Computed values

We ran HISS on a Si dangling bond (backed by two Si and one O) with P in place of the Si near the interface of SiO2 on Si(001) (1.3 Å from interface 1 on the Si side) (remark: one site in one model; shallow levels aren't counted) and found that its stable charge across the gap of Si is 0.00 e.